DFT results

compound  symmetry  system  method  remark  result
TiV₄Si₃  I4/mcm  -  DFT-PBE  -  energy of formation -0.56 eV per atom
Ni₄AgCuSn₂  Pm  -  DFT-PBE  -  energy of formation 0.00 eV per atom
SnSi₂O₆  C2  +2.4% biaxial strain parallel to (100), zero out-of-plane strain  DFT-PBEsol  doubtful  hole mass (harmonic mean over directions) 3.362 m_e
ScAuZr₂O₆  I4̄2m  -  optB88-vdW  doubtful: the gap is so narrow that the bands may be crossed or inverted  theoretical smallest direct gap 0.915 eV
La₂GeSiO₇  Cm  -  DFT-r2SCAN  -  mean electron mass 0.55 electron masses
TiTaW₂  P3̄m1  -1% uniaxial deformation along [112̄0]  DFT-PBE  -  density of states within about 0.4 eV of the Fermi level 0.991 states/eV per atom
ordered Mg₀.₅Cd₀.₅F₂  Cmmm  +1.5% (010) biaxial strain  DFT-HSE06  -  theoretical smallest direct gap 6.534 eV
ordered Mg₁.₅Zn₀.₅SiO₄  R3̄m  +0.8% (0001) biaxial strain  HSE06@PBE  -  theoretical smallest direct gap 5.298 eV